Simulation summary

rhombohedral GaAlSb2 in R3m, temperature: 300, mass of: Al, mass: 69.7
functional: Boltzmann equation in r2SCAN+rVV10, with Al's mass set to 69.7
average lattice thermal conductivity at 300 K (BTE, r2SCAN) with the atomic mass of one element changed: 39.32 W/mK
maximum directional κL at 300 K from the r2SCAN phonon Boltzmann transport equation with one element's mass modified: 40.56 W/mK
lowest directional κL at 300 K (r2SCAN, phonon BTE, mass of one element altered): 36.82 W/mK
ratio of κph along the most conductive direction to that along the least conductive at 300 K with one element assigned a different mass (Boltzmann transport, r²SCAN meta-GGA): 1.10
direction-averaged κL at 300 K without isotope scattering (r2SCAN phonon BTE, modified atomic mass for one element): 40.02 W/mK
mean phonon Γ/ω at 300 K (r2SCAN BTE, atomic mass of one species altered): 0.47 %